Zn substituting for Fe in Heusler MnFe2Al (Fm-3m) (1 in 16) was studied in PET-OMat-S (machine-learned potential) (remark: not the ground state), where its substitution energy equals 0.67 eV.
A (11-20)-oriented surface of ordered PbSe0.5Te0.5 (R-3m) (film 4.5 angstroms in thickness) was studied in HSE, where its ionisation energy equals 5.23 eV.
antifluorite potassium hexachlororhenate (Fm-3m) was studied in RPBE (remark: not the ground state), where its highest spin magnetic moment among all atomic sites equals 2.220 μB. As measured, it has an ordered moment of 2.7 μB (for Re, neutron diffraction).
A two-dimensional (2D) nanosheet of tantalum disulfide (R-3m) (3L) was studied in PBE+D3(BJ) (remark: doubtful: the differences between the cells may be largely numerical noise or rounding), where its electronic DOS in a window of about ±0.2 eV centered on the Fermi energy equals 0.482 states/eV per atom.
BaSrSnTiO6 (F-43m) was studied in rigid-ion Morse (force field), where its bulk modulus B equals 160 GPa.
α-platinum dioxide (P-3m1) was studied in PBE0@PBE, where its calculated lowest direct band-gap energy E_dir equals 4.178 eV.
Within GGA-PBEsol, the Se(S)[0] defect in SnGe2SSe2 (P3m1) (24-atom supercell) is found to have a mean outward relaxation of the nearest neighbours around the defect of 0.049 Å and a largest host-atom relaxation distance of 0.072 Å.
Within TPSS, TiHfN (Pmn2_1) is found to have an electronic DOS in a window of about ±0.4 eV centered on the Fermi energy of 0.492 states/eV per atom.
Within GGA-PBEsol, a (11-20)-oriented surface of niobium phosphide (P-6m2) (film 6.7 angstroms in thickness) is found to have an electronic DOS in a window of about ±0.2 eV centered on the Fermi energy of 0.649 states/eV per atom.
Within r²SCAN, germanium (C2/m) is found to have a density of 5.073 g/cc, a mean nearest-neighbour distance of 2.440 Å, a lattice parameter a of 14.42 Å, a lattice constant b of 4.021 Å, a unit-cell parameter c of 6.605 Å and a β (conventional cell) of 96.81 deg. Experimentally, Ge (diamond, Fd-3m) has a density of 5.3 g/cm³ (300 K).
Within GGA-PBE, the S(Se) defect in TlCu2Se2 (I4/mmm) (x_S = 25%) is found to have an electronic DOS in a window of about ±0.4 eV centered on the Fermi energy of 0.514 states/eV per atom.
ordered Sn0.5Ge0.5SSe (Pm) was studied in rev-vdW-DF2 (remark: doubtful: it includes the strain energy of another functional's geometry), where its ΔHf equals -0.26 eV atom⁻¹.